Simulation summary

RuNiSi₂ (P2₁) by MACE-MPA-0+D3(BJ) (machine-learned potential) => bulk modulus B_0 240 GPa
InSbSeTe₂ (R3m), nanosheet, 1L by HSE03 => computed E_gap 0.9 eV